Simulation summary

Compound; Symmetry; Case; Functional; Result
LiIrS2; P3m1, No. 156; -; r²SCAN+rVV10; average volume per atom 17.0 Å3/atom
ThFe4As12; Im-3, No. 204; -; r2SCAN; bulk elastic modulus 133 GPa
CsBF4 (cesium fluoborate); P42/nmc, No. 137; -; HSE06; theoretical band gap 9.99 eV
KAgO2; Cmcm, No. 63; temperature: 300; Boltzmann equation in PET-MAD, on a structure that the potential relaxed and DFT didn't; "average phonon thermal conductivity at 300 K from Boltzmann transport with an ML potential 4.84 W/m·K; κph at 300 K along the most thermally conductive direction, from the BTE using a machine learning potential (MLP) 10.88 W/m·K; lattice thermal conductivity along the least conductive direction at 300 K (BTE, machine-learned potential) 1.36 W/m·K; MLIP-based Boltzmann-transport lattice thermal conductivity anisotropy (highest/lowest direction) at 300 K 7.98; MLIP-BTE average κ_lat at 300 K with no isotope scattering 4.88 W/m·K; mean relative phonon linewidth at 300 K (BTE, machine-learning potential) 3.0 %"